DFT-PBE gives a (0001) film of AuAg3 (about 7 Å thick) (remark: doubtful) an average DOS within approximately ±0.2 eV of the Fermi level of 0.482 states/eV per atom.

DFT-PBEsol gives N-site P (P_N) (next to 3 Al and 1 Ga) in AlGaN2 (space group P3m1) (substituted fraction x = 1/18) a substitutional energy of 3.4 eV.

PBE+D3(BJ) predicts that a sheet of BiSbSe3 (space group R3m) (3 ML) (remark: doubtful) has an ionization energy of 5.3 eV.

DFT (LDA) gives a (0 1 0)-oriented surface of TiNb2HfC4 (space group C2/m) (film thickness 6.3 Å) (remark: doubtful: it includes the strain energy of another functional's geometry) a surface energy γ of 3.8 J m-2.

SevenNet-l3i5 (machine-learned potential) predicts that Ti6Hf2C5 (space group R-3m) has a Θ_D (elastic) of 489.9 K.

DFT (LDA) predicts that Ge-site As (As_Ge) (next to 2 Ge and 8 Mo) in Mo5Ge3 (space group I4/mcm) (16.7% As doping) has an average DOS within approximately ±0.4 eV of the Fermi level of 0.672 states/eV per atom.

DFT-PBEsol predicts that RuMnO4 (space group Cmmm) (remark: doubtful) has an E_form of -1.5 eV per atom.

WC gives a (11-20)-oriented surface of MoSi3C4 (space group P3m1) (film thickness 6.2 Å) (remark: doubtful: the gap is so narrow that the bands may be crossed or inverted) a theoretical VBM–CBM gap of 0.1 eV.